Computed values

Formula	Symmetry	Case	Theory	Remark	Result
Li5TaO5	C2/m	electrons	HSE06+SOC	-	Seebeck coefficient at 900 K and a carrier concentration of 1e+18 cm⁻³ -764 μV K⁻¹; Seebeck coefficient at 900 K and a carrier concentration of 1e+19 cm⁻³ -566 μV K⁻¹; Seebeck coefficient at 900 K and a carrier concentration of 1e+20 cm⁻³ -368 μV K⁻¹; Seebeck coefficient at 900 K and a carrier concentration of 1e+21 cm⁻³ -175 μV K⁻¹
tetragonal Ba2CoSi2O7	-	-	r2SCAN+U and HSE06	signs depend on the cell's orientation	piezoelectric constant e14 0.07 C/m²; piezoelectric constant e36 -0.08 C/m²